Computed values

* the gas-phase dissociative ionization e⁻ + SbH2(OEt) → SbH2⁺ + OEt + 2 e⁻: B2GP-PLYP-D3(BJ)//ωB97X-D3(BJ) (remark: not checked against measurements; a structure keeps a stray imaginary mode) thermochemical threshold at 0 K 11.37 eV
* gas-phase dissociative electron attachment e⁻ + TaCl4(dmae) → TaCl4⁻ + dmae, dmae: 2-dimethylaminoethoxo: B2GP-PLYP-D3(BJ)//ωB97X-D3(BJ) (remark: not checked against measurements; the double hybrid and the other functionals disagree; a ground state's spin is unsure) thermochemical threshold at 0 K 3.57 eV
* gas-phase ion-pair formation e⁻ + Sn(iPr)(NMe2)3 → Sn(iPr)(NMe2)2⁺ + NMe2⁻ + e⁻: B2GP-PLYP-D3(BJ)//ωB97X-D3(BJ) (remark: not checked against measurements) thermochemical threshold at 0 K 7.95 eV
* gas-phase dissociative ionization e⁻ + InMe(NiPr2) → InMe⁺ + NiPr2 + 2 e⁻: PBE0-D3(BJ)//ωB97X-D3(BJ) (remark: not checked against measurements) thermochemical threshold at 0 K 8.29 eV
* the gas-phase ion-pair formation e⁻ + ZrCp(NMe2)3 → ZrCp(NMe2)2⁺ + NMe2⁻ + e⁻: PBE0-D3(BJ)//ωB97X-D3(BJ) (remark: not checked against measurements) thermochemical threshold at 0 K 8.22 eV
* gas-phase dissociative ionization e⁻ + (CH2SiCl2)2 → C2H3Cl4Si2⁺ (SMILES Cl[Si]1(Cl)[CH][Si](Cl)(Cl)C1) (rearranged) + H + 2 e⁻, parent molecule: 1,1,3,3-tetrachloro-1,3-disilacyclobutane: B2GP-PLYP-D3(BJ)//ωB97X-D3(BJ) (remark: not checked against measurements) thermochemical threshold at 0 K 12.61 eV
* Cl-atom loss on electron ionization of gaseous Si(SiH3)Cl (products: Si(SiH3)⁺ + Cl + 2 e⁻): ωB97M-V//ωB97X-D3(BJ) (remark: not checked against measurements) thermochemical threshold at 0 K 11.89 eV
* the gas-phase ion-pair formation e⁻ + Hf(NH2)(NMe2)3 → Hf(NMe2)3⁺ + NH2⁻ + e⁻: B2GP-PLYP-D3(BJ)//ωB97X-D3(BJ) (remark: not checked against measurements) thermochemical threshold at 0 K 9.15 eV
* the gas-phase dissociative ionization e⁻ + SeO2Br2 → SeOBr2 + O⁺ + 2 e⁻: CCSD(T)//ωB97X-D3(BJ) (remark: not checked against measurements) thermochemical threshold at 0 K 15.83 eV
* the gas-phase dissociative electron attachment e⁻ + TiCl2(OEt) → TiCl(OEt)⁻ + Cl: CCSD(T)//ωB97X-D3(BJ) (remark: not checked against measurements) thermochemical threshold at 0 K 3.89 eV
* gas-phase ion-pair formation e⁻ + MnMe(CO)2 → MnMe(CO)⁻ + CO⁺ + e⁻: r2SCAN-D4//ωB97X-D3(BJ) (remark: not checked against measurements) thermochemical threshold at 0 K 14.01 eV
* the gas-phase dissociative ionization e⁻ + MnOF → MnF + O⁺ + 2 e⁻: PBE0-D3(BJ)//ωB97X-D3(BJ) (remark: not checked against measurements) thermochemical threshold at 0 K 17.78 eV
* the gas-phase dissociative electron attachment e⁻ + NbOCl3 → NbOCl2 + Cl⁻: B2GP-PLYP-D3(BJ)//ωB97X-D3(BJ) (remark: not checked against measurements) thermochemical threshold at 0 K 1.04 eV
* the gas-phase ion-pair formation e⁻ + LuBr3 → LuBr2⁺ + Br⁻ + e⁻: CCSD(T)//ωB97X-D3(BJ) (remark: not checked against measurements) thermochemical threshold at 0 K 8.16 eV
* electron-impact fragmentation of RhI3 gas into a rearranged RhI2⁺ cation and the atomic anion I⁻: CCSD(T)//ωB97X-D3(BJ) (remark: not checked against measurements; some of this molecule's thresholds have a large triples correction; a ground state's spin is unsure) thermochemical threshold at 0 K 7.56 eV
* WCl2Br2⁻ + Cl dissociation channel of electron attachment to an isolated WCl3Br2 molecule: PBE0-D3(BJ)//ωB97X-D3(BJ) (remark: not checked against measurements) thermochemical threshold at 0 K 0.54 eV